Simulation summary

According to B3LYP, CeVO₄ in I4₁/amd has a m_spin(Ce) of 0.95 μB.
At the PBE+D3 level, Ce₆Si₄S₁₇ in P1̄ shows a m_spin(Ce) of 1.00 μB.
At the rVV10 level, CeSn3 in Pm-3m shows a m_spin(Ce) of 0.77 μB.
At the r2SCAN+rVV10 level, skutterudite CeRu₄Sb₁₂ shows a m_spin(Ce) of 1.03 μB.